DFT results

HSE06 run on diamond cubic Si in Fd-3m, S on Si's site next to interstitial O, in its lowest form at each charge (remark: a charge isn't stable at this strain) finished: E_v-referenced +1/0 charge-state transition energy at -2% biaxial strain in the (001) plane, most favourable orientation = 0.233 eV